Computed values

Ga<sub>3</sub>PdNi<sub>2</sub>Mg<sub>3</sub> (P-6, No. 174) was studied in r2SCAN-L, where its DOS within ~0.4 eV of E<sub>F</sub> equals 0.447 states/eV per atom and its ΔE<sub>mix</sub> vs. P-62m MgPdGa and P-62m MgNiGa equals -9.080 meV per atom.
Within LDA, a neutral Rh self-interstitial in Al<sub>4</sub>RhMg<sub>2</sub>Ge<sub>2</sub> (C2/m, No. 12) (36-atom cell) is found to have a DOS within ~0.4 eV of E<sub>F</sub> of 0.231 states/eV per atom.
A neutral Ta self-interstitial in TaHfTiSe<sub>6</sub> (P3m1, No. 156) (36-atom cell) was studied in HSE06+D3(BJ), where its DOS within ~0.4 eV of E<sub>F</sub> equals 0.283 states/eV per atom.
A neutral Ni vacancy in Sn<sub>2</sub>Ni<sub>2</sub>ScLa (C2/m, No. 12) (24-atom cell) was studied in r2SCAN, where its DOS within ~0.4 eV of E<sub>F</sub> equals 0.587 states/eV per atom.
Within r2SCAN+D3(BJ), MoW<sub>2</sub>TaS<sub>8</sub> (Cm, No. 8) is found to have a DOS within ~0.4 eV of E<sub>F</sub> of 0.238 states/eV per atom.
Al-site Si in AlRuTi<sub>6</sub>C<sub>4</sub> (P-6m2, No. 187) (1 in 4) was studied in MVS, where its DOS within ~0.4 eV of E<sub>F</sub> equals 0.356 states/eV per atom.
ordered V<sub>3</sub>Sn<sub>0.25</sub>Ge<sub>0.75</sub> (Pmmm, No. 47) was studied in HSE06, where its DOS within ~0.4 eV of E<sub>F</sub> equals 0.819 states/eV per atom.
Sn substituting for Ga (4-fold site) in Sr2Pt4Ga3Bi (C222) (1 in 9) was studied in HSE06, where its DOS within ~0.4 eV of E<sub>F</sub> equals 0.342 states/eV per atom.
Within N12, Ga-site Tl in BiGa<sub>4</sub>In (F-43m, No. 216) (6.25% Tl) is found to have a DOS within ~0.4 eV of E<sub>F</sub> of 0.437 states/eV per atom.
Within r2SCAN+D3(BJ), C substituting for N in Zr4PN2 (Cmcm) (1 in 8) is found to have a DOS within ~0.4 eV of E<sub>F</sub> of 0.424 states/eV per atom.
Within HSE06, a neutral Ti vacancy in Ti<sub>3</sub>Hf<sub>3</sub>Ge<sub>2</sub>Si (P31m, No. 157) (27-atom cell) is found to have a DOS within ~0.4 eV of E<sub>F</sub> of 0.528 states/eV per atom.
Within PBEsol, Au-site Cu (next to 11 Au and 1 Ti) in Au<sub>8</sub>Ti (I4/mmm, No. 139) (1 in 24) is found to have a DOS within ~0.4 eV of E<sub>F</sub> of 0.681 states/eV per atom.